First-principles data

HSE06 run on monoclinic Na2SrOsO6 [P21/c] finished: calculated Eg (direct) = 2.33 eV, calculated band-gap energy (incl. SOC) = 2.05 eV, calculated lowest direct bandgap including spin-orbit interaction = 2.25 eV